Calculated properties

- monocation [Cu(NH3)(OH)(H2O)3]⁺ in water solution, square pyramidal, doublet: B3LYP-D4/C-PCM with no outer waters harmonic wavenumber of the highest-frequency mode 3840 1/cm
- initially bare TiN(100), then modified (N replaced by O: 5.6 per nm²), recoil ejection of O from the surface, individual trajectory of oxygen recoiling perpendicularly outward from 0.16 Å below the slab's highest atom, initial kinetic energy 9.549 eV, 5 O–Ti bonds to the surface, 0 K, 0.71 nm² cell: r2SCAN molecular dynamics local magnetic moment in the atomic spheres of the O at 49.33 fs 1.11 μ_B, local magnetic moment in the atomic spheres of the O at 59.49 fs 1.17 μ_B
- Si(100)-(2×1) surface with every dimer terminated by one H per atom, loaded with 3.4 HCl/nm², 1.18 nm² surface cell: RPBE//r2SCAN+rVV10 (remark: a rebuilt layer, which a real surface needn't reach; r2SCAN+rVV10 missed its lab check on level shifts) modification-induced vacuum level shift, measured against the potential deep inside the slab 0.49 eV
- aqueous cleavage of the Hf-O bond of Hf(OH)3-OZr(OH)3 (a cluster model of doped or mixed HfO2) by HCl, extra explicit H2O: 3, etchant: 1 mol/L, preassociated, pathway: metal binds incoming ligand first: LC-ωPBE-D3(BJ)/SMD//B3LYP-D4 (remark: this method missed its lab check; includes the metal's uptake of water; the metal may hold too few waters; forms with a further bridge, which can be much lower, were left out) ΔG(separated reactants → reactant complex) at 25 °C -107.3 kJ/mol, Gibbs free energy of the first transition state (Hf-Cl bond formation) relative to the separated reactants at 25 °C -83.6 kJ/mol, Gibbs free energy change from the separated reactants to the bond-intact intermediate bearing a new non-water ligand on the metal center at 25 °C -133.6 kJ/mol, G_rel(TS2) at 25 °C (Hf–O bond rupture, isolated reactants = 0) -55.7 kJ/mol, Gibbs energy ΔG of the post-reactive complex relative to the reactants at infinite separation (25 °C) -101.1 kJ/mol
- the aqueous cleavage of the Si-O bond of Si(OSiH3)2F-OSiH3 (a cluster model of SiO2) by NH3, 3 further explicit waters, etchant at 1 mol/L, associative path: PBE0-D3(BJ)/SMD//B3LYP-D4 (remark: this method missed its lab check; the change with temperature is unreliable) log10(k_Eyring/s⁻¹) per bond at 80 °C with 1 mol/L etchant -0.9
- CH3CH2OH + Cl → CH3CH2O + HCl reaction with all species adsorbed on Rh(111): harmonic transition-state theory on r2SCAN+rVV10//rev-vdW-DF2 (remark: the same calculation in rev-vdW-DF2 missed its lab check on barriers; a lower path, on which other bonds change too, may exist; the slab's lower magnetic state isn't used) log₁₀(k1/s⁻¹), forward step, per site with θ = 1 for each adsorbed reactant, T = 200 °C -4.3, log₁₀(k1/s⁻¹), forward step, per site with θ = 1 for each adsorbed reactant, T = 300 °C -1.0, log₁₀(k1/s⁻¹), forward step, per site with θ = 1 for each adsorbed reactant, T = 400 °C 1.3, log10 of the reverse rate constant in s⁻¹ at 300 °C, per site at unit coverages 8.9
- polar Pca2₁ orthorhombic HfO2, single-domain (111) epitaxial film at +2% in-plane biaxial strain, 1 ∥ long axis, 3 ∥ polarization defined relative to the fluorite phase: r2SCAN+rVV10 (remark: not checked against measurements) e33 -1.41 C/m², e31 -2.45 C/m², e32 -1.63 C/m², e15 -0.43 C/m², e24 0.63 C/m²
- loss of one F atom from adsorbed SiFCH3 to the surface, forming SiCH3* and F*, on Si-terminated Mo3Si(110): r2SCAN+rVV10//rev-vdW-DF2 (remark: not checked against measurements) ΔE_rxn (species adsorbed separately) -0.07 eV
- gas-phase ion-pair formation e⁻ + SiCl2(OiPr) → SiCl2⁻ + OiPr⁺ (rearranged) + e⁻: ωB97M-V//ωB97X-D3(BJ) (remark: not checked against measurements) thermochemical threshold at 0 K 7.43 eV
- monoclinic Ga2O3, C–Cl complex (C_O–Cl_O), charge state -1, at two O sites coordinated by 4 Ga at 1.87–2.07 Å and 3 Ga at 1.84–1.94 Å, respectively: r2SCAN mean Bader charge on 2 O atoms at 3.8 Å from the defect centre -1.30 e, mean Bader charge on 2 O atoms at 3.9 Å from the defect centre -1.31 e, atoms-in-molecules (AIM) charge of one oxygen atom 4.4 Å from the defect's center -1.30 e
- pseudomorphic Cu/fcc-Co(100): RPBE (remark: the same calculation in r2SCAN+rVV10 missed its lab check on wetting) energy per atom to add ML 1, referenced to strain-free bulk metal (negative if wetting) -0.20 eV, formation energy per atom of monolayer 2 relative to the unstrained bulk metal 0.01 eV, formation energy per atom of monolayer 3 relative to the unstrained bulk metal 0.00 eV, Δγ = (EML/sub − E_sub − N E_bulk)/A -0.50 J/m2, cohesive energy per atom of the first monolayer on the substrate, including film–substrate bonding, vs. free atoms (positive = bound) 3.24 eV, energy per film atom to move the first monolayer from on top of the substrate to just below its top layer 0.58 eV
- α-cristobalite SiO2(101) with 4.9 single silanols per nm², surface Si atom (bonded to 4 O; 2.3 Å below the surface's top heavy atom; one of 4 alike): HSE06 ΔSCF on r2SCAN+rVV10 geometries (remark: its lab check passed, but had no case like this) Si 2p3/2 CEBE (vs. vacuum, calibrated to one measured line) 108.78 eV, Si 2p3/2 chemical shift referenced to the substrate's own Si 2p3/2 line 0.09 eV
- intermediate of the gas-phase protolysis Ru(dmpd)2 + HCl → Ru(dmpd)Cl + Hdmpd, singlet, whose only reacting bonds are the old Ru-C and the new H-C; Hdmpd: 2,4-dimethyl-1,3-pentadiene, dmpd: 2,4-dimethylpentadienyl: ωB97M-V//ωB97X-D3(BJ) (remark: not checked against measurements) enthalpy at 298 K with respect to the infinitely separated reactants 34.2 kJ/mol
- bixbyite In2O3 [Ia-3], N on O's site next to a vacancy of O, charge +1, C1 symmetry, local vibrational mode: the only one: r2SCAN (remark: its lab check passed, but had no case like this) harmonic wavenumber shift Δν for ¹⁵N-for-¹⁴N substitution at the defect's nitrogen atom -17.9 1/cm
- interstitial hydrogen in amorphous indium gallium oxide (In:Ga = 2:1), structure 4, 180 atoms per cell, EF = EC, μ = ½E(H2): HSE06 (relaxed in HSE06) (remark: a learned potential made the glass; the activation energy is too high, to judge by measurements) combined formation (lowest) and long-range migration energy, E_f + Eb, in the +1 charge state 0.11 eV
- ZnO (space group P63mc) doped with 2.6×10²¹ cm⁻³ Y (6.25% of the Zn sublattice), neutral dopants in a periodic supercell, undoped r2SCAN lattice parameters, without SOC: r2SCAN (remark: not checked against measurements) Ev(doped) − Ev(undoped) for the lowest sublevel of the split edge -0.582 eV, spectral weight of the lowest VBM-derived level 8 %, energy of the second-lowest VBM-derived level in the doped crystal relative to the undoped VBM 0.004 eV, spectral weight of the second-lowest VBM-derived level 76 %
- Ru at an Zr site in a-Cu50Zr50, avg. over sites: RPBE on r2SCAN geometries (remark: not checked against measurements; a learned potential made the glass; only 1 site gave a value) substitutional formation energy referenced to bulk Ru and bulk Zr 0.11 eV
- O-precovered Ru(0001) (0.25 ML, hcp sites, 2×2), I atom (bonded to Ti, and to 3 Ru of the surface; one of 2 alike) of intact adsorbed TiI4, adsorbed at a surface density of 0.99 × 10¹⁴ per cm²: PBEsol ΔSCF on r2SCAN+rVV10 geometries (remark: its lab check passed, but had no case like this; partly dissociated, with a bond stretched by over 18%; at best metastable, as a reacted form is lower; a bond of the surface opens) I 3d5/2 binding energy (referenced to the Fermi level, calibrated to one measured line) 620.01 eV
- gas-phase dissociative ionization e⁻ + TaMeCl3 → TaCl3⁺ + CH3 + 2 e⁻: B2GP-PLYP-D3(BJ)//ωB97X-D3(BJ) (remark: not checked against measurements) thermochemical threshold at 0 K 10.34 eV
- RhAl [Pm-3m, No. 221], free-standing [110] nanowire (d = 0.49 nm), longitudinal transport at 300 K, one 6-atom Al3Rh3 unit per period: RPBE on rescaled r2SCAN geometries (remark: not checked against measurements) ballistic conductance Gb with EF shifted by -0.2 eV 2.90 G₀, ballistic conductance Gb with EF shifted by -0.1 eV 1.35 G₀, ballistic conductance Gb with EF shifted by +0.1 eV 0.915 G₀, ballistic conductance Gb with EF shifted by +0.2 eV 2.55 G₀
- Ta48Si12N40 in amorphous form, structure obtained by quenching the liquid: r2SCAN on PBEsol geometries (remark: a learned potential made the glass) approximate relative weight of Ta states in the projected DOS at EF 87 %, approximate relative weight of Si states in the projected DOS at EF 3 %, approximate relative weight of N states in the projected DOS at EF 10 %
- gaseous WF5(NHtBu), name: (tert-butylamido)pentafluorotungsten: ωB97X-D3(BJ) minimum W–F distance between central atom and ligand 1.840 Å, longest centre–ligand distance r_max(W–F) 1.876 Å, d(W–N) 1.918 Å, smallest angle between two W–F bonds at the same W atom 84 °, θ_max(F–W–F) 173 °, smallest angle between W–F and W–N bonds at the same W atom 84 °
- complex formation equilibrium NH3 + [Ru(NH3)(H2O)5]²⁺ ⇌ [Ru(NH3)2(H2O)4]²⁺ + H2O in aqueous medium: PBE0-D3(BJ)/SMD//B3LYP-D4 with 12 explicit outer waters (remark: the same calculation in ωB97M-V/SMD missed its lab check; the method's mean absolute error on like measurements is 2.2 log units) lg K for complex formation at 25 °C 8.8
- gaseous dmae, name: 2-dimethylaminoethoxyl radical: PBE0-D3(BJ)//ωB97X-D3(BJ) (remark: this method's mean absolute error is over its lab check's limit) adiabatic electron affinity Eea 1.56 eV
- Ti5Si3 [P6_3/mcm, No. 193], O interstitial (O_i): LAK + defect scattering theory (remark: not checked against measurements; only the initial slope, as a whole at.% may add far less; may not be converged with the cell's size) average residual resistivity per at.% over crystal directions, dilute limit 12.9 μΩ cm per at.%
- a-InGaZnO4 at a low density of 4.75 g/cm³, O atom (bonded to 3 In at 2.12 to 2.19 Å), quenched structure 1, no defects: r2SCAN with semicore states (remark: such values missed their lab check; a learned potential made the glass) ¹⁷O quadrupole coupling C_Q (eQV_zz/h) 5.13 MHz
- Ir [Fm-3m, No. 225], free-standing (111) slab, 4 nm thick,, [1-21] transport, 18 ML slab, 300 K: PBEsol on rescaled r2SCAN geometries (remark: not checked against measurements; a lower magnetic state may have been missed) width-normalized ballistic conductance 88.1 G₀/nm, ballistic Landauer conductance per cross-sectional area G/A 1.71 ×10¹⁵ S/m², per-area ballistic conductance ratio (G/A)/(G/A)_bulk 0.846, CRTA conductivity divided by the bulk value at identical τ 0.739
- O-vacancy defect in a-In-Ga-Zn-O of metal composition In:Ga:Zn = 2:3:1 (atomic): DD-PBE0 (remark: a learned potential made the glass; not checked against measurements; some of its traps are shallow in r2SCAN, and may ionise in a larger cell) σ of ε(+2/0) over sites 0.41 eV, transition energy E(+2/0), standard deviation over sites, after any downhill jump in each charge state 0.34 eV, std. dev. over sites of the (+2/0) charge-state transition level, both charges at a fixed site 0.37 eV
- bare W(110) surface, N atom (bonded to 2 C, and to 2 W of the surface) of intact adsorbed imidazole, adsorbed at a surface density of 0.88 × 10¹⁴ per cm²: RPBE ΔSCF on r2SCAN+rVV10 geometries (remark: its lab check passed, but had no case like this) N 1s binding energy (referenced to the Fermi level, calibrated to one measured line) 398.64 eV
- RuAl [Pm-3m, No. 221], free-standing (100) slab, 1.04 nm thick,, 7 atomic layers thick, Al-terminated top and bottom, top side covered with 5.6 ordered Cl adatoms per nm², current in the [011] direction at 300 K: PBEsol on rescaled r2SCAN geometries (remark: not checked against measurements) width-normalized ballistic conductance 10.8 G₀/nm, ballistic Landauer conductance per cross-sectional area G/A 0.807 ×10¹⁵ S/m², per-area ballistic conductance ratio (G/A)/(G/A)_bulk 0.589, CRTA conductivity divided by the bulk value at identical τ 0.488, G_bal/G_bal,clean along the same crystal direction 1.03
- the gas-phase silylation HfCl4 + SiH4 → Hf(SiH3)Cl3 + HCl: CCSD(T)//ωB97X-D3(BJ) (remark: not checked against measurements) reaction enthalpy ΔHr (298 K) 201.0 kJ/mol
- SiClOH* → OH* + SiCl* on hex. MoSi2(10-11) (Si-term.): harmonic transition-state theory on RPBE//rev-vdW-DF2 log10(k1/s⁻¹), forward step, T = 200 °C 11.1, log10(k1/s⁻¹), forward step, T = 300 °C 11.5, log10(k1/s⁻¹), forward step, T = 400 °C 11.7, log10 of the reverse rate constant in s⁻¹ at 300 °C, per site at unit coverages 9.1